DFT results

With r2SCAN, we obtain for Ni substituting for Si at the (101) twin boundary in MnP-type NiSi (substituting on the most open Si site, one antisite atom per 1.01 nm²) (remark: not checked against measurements; the antisite atom relaxes over 1 Å off that site) a solute binding energy relative to a substitutional site in bulk NiSi, negative if bound of -0.28 eV.
With RPBE, we obtain for S substituting for Si at the coincidence interface of Pnma NiSi(010) with Ta-terminated WC-type TaN(0001) (1 solute per 1.42 nm², 5:19 surface unit cell match, twist angle 7.4°, TaN strain 3.5% and -3%) (remark: not checked against measurements; an idealized interface, with no sites tried inside the TaN) an E_seg,min (from a substitutional site in bulk NiSi, negative if bound) of -0.74 eV.